Simulation summary

compound  space group  system  experiment  theory  remark  γ$_{surf}$ [J m-2]
Ta$_2$C (10$\bar{1}$0) surface  P$\bar{3}$1m, trigonal  film thickness 17.1 Å  -  SG4  doubtful: it includes the strain energy of another functional's geometry  3.72
Y$_6$Al$_2$N (111) surface  Fm$\bar{3}$m, cubic  film thickness 5.5 Å  -  PBEsol  -  1.15
Co$_2$Fe (101) surface  I4/mcm, tetragonal  film thickness 6.8 Å  -  PBEsol  -  2.32
Mn2TiSe4  Cm  (010) surface, 5.2 Å film  -  HSE06  doubtful: it includes the strain energy of another functional's geometry  0.44
Hf$_8$Sn (101) surface  I4/mmm, tetragonal  film thickness 7.8 Å  -  HISS  doubtful: it includes the strain energy of another functional's geometry  2.22
CsRbTlSb (010) surface  Imm2, orthorhombic  film thickness 6.2 Å  -  PBEsol  -  0.14
BaSbAs (11$\bar{2}$0) surface  P3m1, trigonal  film thickness 7.2 Å  -  rev-vdW-DF2  doubtful: it includes the strain energy of another functional's geometry  0.47
Hf$_3$Ti$_2$TaN$_6$ (010) surface  C2/m, monoclinic  film thickness 14.0 Å  -  PET-MAD-S 1.6 (machine-learned potential)  -  2.79
ceria (CeO$_2$)  Fm$\bar{3}$m, cubic  (111) surface, film thickness 9.3 Å  CeO2 (Fm-3m): mean surface energy 0.86 J/m² (surface enthalpy, hydrated surface, averaged over facets, calorimetry on nanoparticles)  r2SCAN+SOC  -  0.87
ZrTaSi (100) surface  P4/nmm, tetragonal  film thickness 3.8 Å  -  PBEsol  -  2.53
VNbO4  I41/a  (001) surface, 7.6 Å film  -  r2SCAN+D3(BJ)-ATM  doubtful: the cells may differ in a second way, such as a distortion that only some of them made, so their differences needn't come from the stated change  0.88
Hf4NO  P21/c  (001) surface, 14.0 Å film  -  mBEEF  doubtful: it includes the strain energy of another functional's geometry  2.51
Sr$_5$AgZn$_4$ (101) surface  P4/mmm, tetragonal  film thickness 11.2 Å  -  optPBE-vdW  doubtful: it includes the strain energy of another functional's geometry  0.77
MnCo2  Cmcm  (010) surface, 12.7 Å film  -  r2SCAN  doubtful: it includes the strain energy of another functional's geometry  1.86
Ba$_2$AgO$_4$ (100) surface  I4/mmm, tetragonal  film thickness 10.3 Å  -  PBEsol  -  0.83
TaNbWSi$_6$ (100) surface  Fmm2, orthorhombic  film thickness 9.2 Å  -  PET-OMat-S (machine-learned potential)  -  1.87